First-principles data

* Sr6PN2Cl3 (space group C2/m): r2SCAN+rVV10 average atomic basin volume of strontium from Bader analysis 19.3 Å^3, average atomic basin volume of phosphorus from Bader analysis 38.1 Å^3, average atomic basin volume of nitrogen from Bader analysis 23.2 Å^3, average atomic basin volume of chlorine from Bader analysis 33.0 Å^3
* AgCdInF6 (space group P4_2nm): DFT (r2SCAN) average atomic basin volume of silver from Bader analysis 20.0 Å^3, average atomic basin volume of cadmium from Bader analysis 14.8 Å^3, average atomic basin volume of indium from Bader analysis 11.4 Å^3, average atomic basin volume of fluorine from Bader analysis 15.6 Å^3
* LiMoFeAl (space group F-43m): DFT (r2SCAN) average atomic basin volume of lithium from Bader analysis 2.7 Å^3, average atomic basin volume of molybdenum from Bader analysis 18.0 Å^3, average atomic basin volume of iron from Bader analysis 20.1 Å^3, average atomic basin volume of aluminum from Bader analysis 8.3 Å^3
* Pr3Si2O7Cl3 (space group P2_1): DFT (r2SCAN) average atomic basin volume of praseodymium from Bader analysis 17.6 Å^3, average atomic basin volume of silicon from Bader analysis 2.8 Å^3, average atomic basin volume of oxygen from Bader analysis 14.9 Å^3, average atomic basin volume of chlorine from Bader analysis 26.1 Å^3
* CdVO3 (space group Pnma): r2SCAN+U average atomic basin volume of cadmium from Bader analysis 15.2 Å^3, average atomic basin volume of vanadium from Bader analysis 7.9 Å^3, average atomic basin volume of oxygen from Bader analysis 14.7 Å^3
* Ca3C3S (space group Cm): DFT (r2SCAN) average atomic basin volume of calcium from Bader analysis 13.9 Å^3, average atomic basin volume of carbon from Bader analysis 18.0 Å^3, average atomic basin volume of sulfur from Bader analysis 34.4 Å^3
* Y7In (space group Fm-3m): DFT (r2SCAN) average atomic basin volume of yttrium from Bader analysis 27.9 Å^3, average atomic basin volume of indium from Bader analysis 48.0 Å^3
* ordered In2.5Ga0.5F4 (space group I-4): DFT (r2SCAN) average atomic basin volume of indium from Bader analysis 28.4 Å^3, average atomic basin volume of gallium from Bader analysis 9.1 Å^3, average atomic basin volume of fluorine from Bader analysis 15.9 Å^3
* TaIr2Zn (space group Pmmm): DFT (r2SCAN) average atomic basin volume of tantalum from Bader analysis 11.9 Å^3, average atomic basin volume of iridium from Bader analysis 18.5 Å^3, average atomic basin volume of zinc from Bader analysis 10.5 Å^3
* LaPdAl3 (space group I4mm): DFT (r2SCAN) average atomic basin volume of lanthanum from Bader analysis 22.8 Å^3, average atomic basin volume of palladium from Bader analysis 31.9 Å^3, average atomic basin volume of aluminum from Bader analysis 15.8 Å^3
* Y2Mg3Au2 (space group C2/m): DFT (r2SCAN) average atomic basin volume of yttrium from Bader analysis 18.2 Å^3, average atomic basin volume of magnesium from Bader analysis 10.6 Å^3, average atomic basin volume of gold from Bader analysis 44.2 Å^3
* UCdBi2 (space group P4/mmm): r2SCAN+rVV10 average atomic basin volume of uranium from Bader analysis 23.8 Å^3, average atomic basin volume of cadmium from Bader analysis 23.1 Å^3, average atomic basin volume of bismuth from Bader analysis 30.8 Å^3
* γ-Cu3SbS3: DFT (r2SCAN) average atomic basin volume of copper from Bader analysis 13.8 Å^3, average atomic basin volume of antimony from Bader analysis 24.0 Å^3, average atomic basin volume of sulfur from Bader analysis 22.8 Å^3
* Bi7Ta3O18 (space group C2/m): DFT (r2SCAN) average atomic basin volume of bismuth from Bader analysis 18.7 Å^3, average atomic basin volume of tantalum from Bader analysis 9.1 Å^3, average atomic basin volume of oxygen from Bader analysis 13.9 Å^3
* Cm2Ti2O5S2 (space group I4/mmm): DFT (r2SCAN) Bader basin volume averaged over Cm sites 16.6 Å^3, average atomic basin volume of titanium from Bader analysis 7.4 Å^3, average atomic basin volume of oxygen from Bader analysis 14.5 Å^3, average atomic basin volume of sulfur from Bader analysis 23.0 Å^3
* Ca2Au7Ga2 (space group C2/m): DFT (r2SCAN) average atomic basin volume of calcium from Bader analysis 13.9 Å^3, average atomic basin volume of gold from Bader analysis 23.8 Å^3, average atomic basin volume of gallium from Bader analysis 16.1 Å^3
* ScHfZr2P4 (space group P2/m): DFT (r2SCAN) average atomic basin volume of scandium from Bader analysis 10.4 Å^3, average atomic basin volume of hafnium from Bader analysis 13.3 Å^3, average atomic basin volume of zirconium from Bader analysis 13.6 Å^3, average atomic basin volume of phosphorus from Bader analysis 24.0 Å^3
* K2C4O2S2·2H2O (space group P2_1/c): r2SCAN+rVV10 average atomic basin volume of potassium from Bader analysis 20.1 Å^3, average atomic basin volume of hydrogen from Bader analysis 2.6 Å^3, average atomic basin volume of carbon from Bader analysis 9.0 Å^3, average atomic basin volume of oxygen from Bader analysis 18.7 Å^3, average atomic basin volume of sulfur from Bader analysis 31.1 Å^3
* Nb7Au (space group P4/mmm): DFT (r2SCAN) average atomic basin volume of niobium from Bader analysis 17.2 Å^3, average atomic basin volume of gold from Bader analysis 23.0 Å^3
* CaPdZn2 (space group Pnma): DFT (r2SCAN) average atomic basin volume of calcium from Bader analysis 14.3 Å^3, average atomic basin volume of palladium from Bader analysis 23.7 Å^3, average atomic basin volume of zinc from Bader analysis 19.0 Å^3
* Ti3Mn (space group Cmcm): DFT (r2SCAN) average atomic basin volume of titanium from Bader analysis 14.7 Å^3, average atomic basin volume of manganese from Bader analysis 21.7 Å^3
* K2Os(NO)(NO2)2Cl3 (space group P2_1/m): DFT (r2SCAN) average atomic basin volume of potassium from Bader analysis 21.1 Å^3, average atomic basin volume of osmium from Bader analysis 13.2 Å^3, average atomic basin volume of nitrogen from Bader analysis 8.7 Å^3, average atomic basin volume of chlorine from Bader analysis 32.3 Å^3, average atomic basin volume of oxygen from Bader analysis 16.3 Å^3
* La4AuIn3 (space group P4/mmm): DFT (r2SCAN) average atomic basin volume of lanthanum from Bader analysis 25.4 Å^3, average atomic basin volume of gold from Bader analysis 30.9 Å^3, average atomic basin volume of indium from Bader analysis 35.4 Å^3
* Y2Cu3Ga5 (space group Ibam): DFT (r2SCAN) average atomic basin volume of yttrium from Bader analysis 16.0 Å^3, average atomic basin volume of copper from Bader analysis 16.4 Å^3, average atomic basin volume of gallium from Bader analysis 18.0 Å^3
* Sc2HfIr9 (space group P4/mmm): DFT (r2SCAN) average atomic basin volume of scandium from Bader analysis 8.7 Å^3, average atomic basin volume of hafnium from Bader analysis 10.7 Å^3, average atomic basin volume of iridium from Bader analysis 17.1 Å^3
* Sr2Cu3InSn4 (space group P-4m2): DFT (r2SCAN) average atomic basin volume of strontium from Bader analysis 19.9 Å^3, average atomic basin volume of copper from Bader analysis 18.9 Å^3, average atomic basin volume of indium from Bader analysis 24.4 Å^3, average atomic basin volume of tin from Bader analysis 28.7 Å^3
* SrSc2MgAu4 (space group R-3m): DFT (r2SCAN) average atomic basin volume of strontium from Bader analysis 19.9 Å^3, average atomic basin volume of scandium from Bader analysis 11.7 Å^3, average atomic basin volume of magnesium from Bader analysis 5.7 Å^3, average atomic basin volume of gold from Bader analysis 31.5 Å^3
* MgAg6Ga8 (space group R-3): DFT (r2SCAN) average atomic basin volume of magnesium from Bader analysis 7.8 Å^3, average atomic basin volume of silver from Bader analysis 20.3 Å^3, average atomic basin volume of gallium from Bader analysis 17.6 Å^3
* ordered Mg0.25Zn0.75Ag (space group Pmm2): DFT (r2SCAN) average atomic basin volume of magnesium from Bader analysis 6.2 Å^3, average atomic basin volume of silver from Bader analysis 19.9 Å^3, average atomic basin volume of zinc from Bader analysis 14.7 Å^3
* La2O2(SO4) (lanthanum oxysulphate) (space group C2/c): DFT (r2SCAN) average atomic basin volume of lanthanum from Bader analysis 18.5 Å^3, average atomic basin volume of sulfur from Bader analysis 3.4 Å^3, average atomic basin volume of oxygen from Bader analysis 13.9 Å^3
* La4RhAsTe2 (space group P2/m): r2SCAN+rVV10 average atomic basin volume of lanthanum from Bader analysis 23.7 Å^3, average atomic basin volume of rhodium from Bader analysis 33.7 Å^3, average atomic basin volume of arsenic from Bader analysis 35.2 Å^3, average atomic basin volume of tellurium from Bader analysis 42.5 Å^3
* ordered CaIrGa1.5Al0.5 (space group Cm): DFT (r2SCAN) average atomic basin volume of calcium from Bader analysis 13.9 Å^3, average atomic basin volume of iridium from Bader analysis 29.5 Å^3, average atomic basin volume of gallium from Bader analysis 19.2 Å^3, average atomic basin volume of aluminum from Bader analysis 11.7 Å^3